Simulation summary

When the 180° ferroelectric domain wall parallel to (010) in the polar orthorhombic (Pca2_1) phase of HfO2 (with the tetragonal pattern reversed and the polar layers shifted by half a cell, strained across the polar axis by 0% along a and -3% along b) is calculated with r2SCAN+rVV10, the mean Hf bond length inside a domain is 2.131 Å, the avg. Hf bond length, DW region is 2.132 Å and the mean bond length of Hf at the moving wall's transition state is 2.177 Å.

We ran scalar-relativistic r2SCAN on a free pair of neutral beryllium and nickel atoms (lowest state found, V(r)/(Z_1Z_2e²/4πε_0r)) (remark: not checked against measurements) and found that its interatomic screening function at 1.4 Å separation is 0.000187, its interatomic screening function at 1.5 Å separation is -0.000650 and its interatomic screening function at 1.6 Å separation is -0.00120.

We ran HSE06 on r2SCAN geometries on an O atom (bonded to 2 In and 1 Ga; 3.06 Å from the defect) at interstitial H (charge -1; as H on metal; nearest metals Ga at 1.5 Å, Ga at 2.2 Å, Ga at 2.8 Å, Ga at 3.1 Å and Ga at 3.7 Å) in amorphous In-Ga-O with In:Ga = 1:2 (remark: such values missed their lab check; a learned potential made the glass; usually not the lowest form at this charge; includes a lasting rearrangement of the glass) and found that its NQCC C_Q for ¹⁷O is 5.60 MHz.

We ran r2SCAN-D4//ωB97X-D3(BJ) on the gas-phase dissociative ionization e⁻ + PHMe → PH⁺ + CH3 + 2 e⁻ (remark: not checked against measurements) and found that its thermochemical threshold at 0 K is 13.10 eV.

When the reaction SiCl4(g) + H* → SiCl3* + HCl(g) (exchange with a surface group; the two bonds swap partners) at a surface Si atom on (111)-oriented Si surface capped with H atoms (in-plane supercell area of 1.15 nm²) is calculated with HSE06-D3(BJ)//r2SCAN+rVV10 with a ωB97M-V cluster correction (remark: not checked against measurements), the reaction barrier with respect to the adsorbed initial state is 2.95 eV, the energy of the activated complex with the isolated reactants taken as zero is 2.56 eV, the transition-state energy relative to the adsorbed products is 2.34 eV and the overall activation energy (maximum energy increase from any state to any later state, including desorption) is 2.95 eV.

We ran transition-state theory on optB88-vdW//r2SCAN+rVV10 on the reaction HfCl4 → HfCl3* + Cl* at a full inhibitor layer of bis(dimethylamino)dimethylsilane (bound by SiMe2(NMe2)2 → SiC4H12N* + C2H6N*; 1.3 per nm²) on clean W(110) (1.48 nm² surface unit cell, gas-phase pressure of 10 Pa) (remark: not checked against measurements; from a constrained structure, not a true saddle; the inhibitors move aside, over an unknown barrier; the top may be a constrained point on the way into the layer; with estimated vibrations) and found that its Arrhenius activation energy for reaction from the adsorbed state (250 °C) is 0.26 eV, its log k (base 10, k in s⁻¹) for the surface reaction from the adsorbed state at 250 °C is 9.6, its log k_b (base 10, backward reaction, s⁻¹) at 250 °C is 8.0 and its lg(r_f / s⁻¹) per site, reverse reaction excluded, T = 250 °C is 1.2.

We ran RPBE on Ru (P63/mmc, hexagonal) (compressive loading in the [2-1-10] direction, uniaxial stress state) and found that its true compressive stress at 0.8% compression is 3.81 GPa, its true compressive stress at 2% compression is 10.1 GPa, its true compressive stress at 4% compression is 22.2 GPa, its true compressive stress at 6% compression is 36.3 GPa, its true compressive stress at 8% compression is 52.3 GPa and its true compressive stress at 10% compression is 70.1 GPa.

We ran ωB97X-D3(BJ) on the gas-phase abstraction Ni(tmeda)Cl2 + CH3 → Ni(CH3N(CH2)CH2CH2N(CH3)CH3)Cl2 + CH4 (tmeda: tetramethylethylenediamine) and found that its C-H distance (new bond, second product) is 1.10 Å, its BO_Mayer(C–H) of the new bond in product 2 is 1.00 and its Hirshfeld charge at the C center of the second product is -0.17 e.

We ran harmonic transition-state theory on r2SCAN+rVV10//rev-vdW-DF2 on the reaction MoO* → Mo* + O* on Si-terminated Mo5Si3(110) (remark: the same calculation in rev-vdW-DF2 missed its lab check on barriers; the saddle has no imaginary mode on a rigid slab) and found that its log10 of the rate constant of the forward reaction in s⁻¹ at 200 °C is 4.8, its log10 of the rate constant of the forward reaction in s⁻¹ at 300 °C is 6.1, its log10 of the rate constant of the forward reaction in s⁻¹ at 400 °C is 7.0 and its lg(k_rev/s⁻¹) at 300 °C, site-normalised, unit coverages is 7.7.

When the gas-phase reaction GeH2(NMe3) → GeH2 + NMe3 is calculated with CCSD(T)//PBE0-D3(BJ) (remark: not checked against measurements), the bond dissociation enthalpy at 298 K is 121.2 kJ mol⁻¹.

We ran DD-r2SCAN on Si-site Zn in zinc-blende Si0.5Ge0.5 (F-43m, cubic) (ordered alloy, ground-state structure in each charge state) (remark: not checked against measurements) and found that its lowest eigenvalue of the elastic dipole tensor in charge state 0 (positive for lattice expansion) is -0.9 eV, its intermediate eigenvalue of the elastic dipole tensor in charge state 0 (positive for lattice expansion) is -0.9 eV and its maximum eigenvalue of the elastic dipole tensor P_ij for q = 0 (positive = expansive) is 6.9 eV.

We ran r2SCAN+rVV10 on F-substituted, OH-terminated amorphous Al2O3 (rearranged, 3.6 OH nm⁻² replaced) (surface area of 1.11 nm² per cell) (remark: a rebuilt layer, which a real surface needn't reach; one patch of a glass that a learned potential made) and found that its mean net atomic charge (Bader) before modification, surface Al that gains 2 added F neighbours is 2.58 e, its post-modification mean Bader charge of surface Al bound to 2 added F is 2.61 e, its initial mean bond distance to back-bonded O neighbours, intact bonds, for surface Al that takes up 2 added F is 1.777 Å and its post-modification average Al–O back-bond distance (unbroken bonds) at surface Al sites with 2 added F is 1.805 Å.